DFT results

[vdW-DF-cx] SrBi₂O₄ (#12): theoretical band gap = 2.6 eV
[r²SCAN] ZnInAlSe₃S (#1): mean electron effective mass = 0.20 electron masses